With r2SCAN ΔSCF on HSE06 geometries, we obtain for a Si atom (bonded to 1 H at 1.52 Å, 1 O at 1.72 Å and 3 Si at 2.36 to 2.43 Å; bonded to the added H; 0.5 Å into the Si from the interface) at interstitial H (charge -1; 0.1 Å into the Si from the interface) in a stack of SiO₂/Si(110) (remark: atoms' shifts narrowly missed their lab check; one small model of the interface; the frozen core made Si's shifts 12% too large in test molecules) a core-level Si 2p binding-energy shift (relative to the same atom without the defect) of -0.92 eV.
Calculations on an In atom (with a share of the trapped electrons; neighbours O at 2.05, 2.16, 2.20, 2.31 and 2.42 Å; nearest metal Zn at 2.98 Å; 2.14 Å from the defect) at an O vacancy holding one H (charge -1; as H on metal; the missing O was bonded to 1 In, 1 Ga and 2 Zn; nearest metals In at 1.4 Å, In at 2.1 Å, In at 2.1 Å, Zn at 3.0 Å and Ga at 3.4 Å) in amorphous In-Ga-Zn oxide (In:Ga:Zn = 4:2:3) with LAK on r2SCAN geometries (remark: such values missed their lab check, which had only other elements; a learned potential made the glass; metals trap two of the electrons, and in HSE06 such forms are almost never as stable as charge +1) yield a quadrupole coupling C_Q of ¹¹⁵In of -210 MHz and a field-gradient asymmetry η of 0.34.
With HSE, we obtain for interstitial H in loosely packed, low-density amorphous InGaZnO₄ (5.53 g/cm³) (E_F at CBM, ½H₂ as reference state, 168-atom structure no. 4) (remark: a learned potential made the glass; not checked against measurements) a formation energy at the most stable site (charge -1, counting only the hydride at -1) of 0.44 eV.
Calculations on a surface O atom (bonded to Si, and to W of the adsorbate; 0.4 Å below the adsorbate-free surface's top heavy atom) beside the adsorbed product of the step O-H* + W(NtBu)2(NMe2)2 → O-W(NtBu)2(NMe2)* + HNMe2 on α-cristobalite SiO2(101) with 4.9 single silanols per nm² (coverage 0.61 per nm²) with r2SCAN ΔSCF on r2SCAN+rVV10 geometries (remark: its lab check passed, but had no case like this; the product may have lower forms) yield a core-level O 1s binding energy (from the vacuum level of the adsorbate-free surface, calibrated to one measured line) of 536.93 eV, a core-level O 1s binding-energy shift (relative to the substrate's own line) of -1.04 eV, an initial-state part of the O 1s shift (relative to the substrate's own line) of -0.16 eV and a final-state (screening) part of the O 1s shift (relative to the substrate's own line) of -0.88 eV.
With PBE0-D3(BJ)//ωB97X-D3(BJ), we obtain for the reaction In(SH)(g) → In(g) + SH(g) (remark: not checked against measurements) a bond dissociation energy at 0 K of 3.19 eV.
With transition-state theory on HSE06-D3(BJ)//r2SCAN+rVV10, we obtain for the etch step (*Ge)(*Si)(*SiH)SiF + HF(g) → (*Si)(*SiH)SiF2 + *GeH (HF breaking the Si-Ge back bond; Ge in place of one of the site's Si neighbours) on Si(100)(2×1)-H, one H atop each dimer atom (1.18 nm² supercell) (remark: r2SCAN+rVV10 missed its lab check on barriers) a log10 of the rate of crossing the barrier in s⁻¹ (from the gas at 1 Torr, per free site, 25 °C) of -18.2, a log10 of the rate of crossing the barrier in s⁻¹ (from the gas at 1 Torr, per free site, 250 °C) of -9.1, a log10 of the rate of crossing the barrier in s⁻¹ (from the gas at 1 Torr, per free site, 600 °C) of -4.2, a log10 of the rate constant of crossing the barrier in s⁻¹ (from the adsorbed state, 25 °C) of -13.4, a log10 of the rate constant of crossing the barrier in s⁻¹ (from the adsorbed state, 250 °C) of -2.4 and a log10 of the rate constant of crossing the barrier in s⁻¹ (from the adsorbed state, 600 °C) of 3.4.
With optB88-vdW on rev-vdW-DF2 geometries, we obtain for an ordered monolayer of the sulfonic acid C4H10O3S (R-SO3H → RSO3* + H*, R = butyl, H* on a surface anion) on pristine m-WO₃(001) (3.69 molecules/nm², 2 per cell) (remark: this kind of calculation missed its lab check; such changes were mostly too negative; protons moved, so the layer isn't quite the equation's product) a change in work function on coating (the step in the vacuum level, with no band bending) of -1.01 eV.
Calculations on a free-standing (111) film of 8 cation layers cut from polar orthorhombic (Pca21) Hf0.5Zr0.5O2 (polar axis c, Hf and Zr in alternate planes, with 1 × (OH⁻ added on the positive face and H⁺ added on the negative face) per 45 Å² cell) with r2SCAN on r2SCAN+rVV10 geometries (remark: not checked against measurements; sensitive to the arrangement of H) yield a vacuum level at the polarization's positive face minus that at its negative face of 0.80 eV.